Calculated properties

tetragonal neodymium antimonide (NdSb) [I4/mmm, tetragonal] by DFT (PBE) -> density of states within about 0.4 eV of the Fermi level 4.676 states/eV per atom, largest spin moment on one atom 3.244 μB; vs experimental value: NdSb (phase not stated): ordered moment = 2.99 μB (for Nd, 4.2 K)
monoclinic ordered Ta0.25Nb0.75WMo [Cm, monoclinic] by PBE+rVV10L (remark: doubtful: the k-mesh, or the interpolation on it, may be too coarse) -> density of states within about 0.4 eV of the Fermi level 0.564 states/eV per atom
trigonal NbZr2Sr3O9 [P-3m1, trigonal], +1.5% uniaxial strain along [11-20] by DFT (PBEsol) (remark: doubtful) -> density of states within about 0.4 eV of the Fermi level 0.194 states/eV per atom
orthorhombic Mo3SnS8 [Imm2, orthorhombic] by DFT-LDA -> density of states within about 0.4 eV of the Fermi level 0.229 states/eV per atom